Calculated properties

Q: What does DFT-r2SCAN give for Mg diffusing by the vacancy mechanism in Ti2AlC (P6_3/mmc) (occupying the Al lattice site, associated with a missing Al atom)?
A: The μ(Mg) at the transition state is 0 μ_B, the relaxation volume at the saddle point is 7.3 Å³, the shortest Mg–Ti separation in the transition-state geometry is 2.92 Å and the shortest Mg–Al separation in the transition-state geometry is 2.98 Å.

Q: What does DFT-r2SCAN give for Mg hopping between interstitial positions in hafnium diboride (P6/mmm)?
A: The μ(Mg) in the lowest-energy state is 0 μ_B, the relaxation volume in the lowest-energy state is 26.1 Å³, the shortest Mg-B distance in the lowest-energy state is 2.05 Å and the shortest Mg-Hf distance in the lowest-energy state is 2.60 Å.

Task: estimate the DFT-r2SCAN result for Mg hopping between interstitial positions in vanadium aluminium carbide (P6_3/mmc) (remark: a structure wasn't relaxed in its final electronic state).
Answer: μ(Mg) in the lowest-energy state 0 μ_B, relaxation volume in the lowest-energy state 19.5 Å³, shortest Mg-V distance in the lowest-energy state 2.73 Å and shortest Mg-Al distance in the lowest-energy state 2.88 Å